Crystal & Symmetry & Functional & Result \\
\hline
Sn$_4$S$_5$ (tin sulfide) & C2/m & r2SCAN meta-GGA & formation energy -0.46 eV per atom \\
Ba$_3$MoN$_4$ (barium molybdenum nitride) & Pbca & r2SCAN meta-GGA & shear modulus 22 GPa; Young's modulus 56 GPa \\
intermetallic MnCoAl$_5$ & P4/mmm & r2SCAN meta-GGA & volume 14.7 Å³ per atom \\
CaNbO$_4$ (calcium niobium oxide) & P$\bar{1}$ & r2SCAN meta-GGA & magnetic moment 0.00 μB per atom \\